crystal  space group  system  method  Curie temperature from linear response [K]  lab value
trigonal VMnCo₃Al  P3m1  transition: Curie  PBE linear response, Monte Carlo  764  -
cubic Co₃PdN  Pm-3m  transition: Curie  PBE linear response, Monte Carlo  835  -
cubic Fe₃Si  Pm-3m  transition: Curie  PBE linear response, Monte Carlo  777  Fe3Si (Cu2MnAl type, Fm-3m): Curie temperature = 808 K